Calculated properties

| crystal | symmetry | system | theory | remark | E_form [eV] |
|---|---|---|---|---|---|
| C₈Nb₃Ta₄V | No. 10 | neutral antisite vanadium on the Nb sublattice (site 1 of 2), 32 atoms per supercell, pure elements as reference | HSE06 | doubtful: it includes the strain energy of another functional's geometry | 0.78 |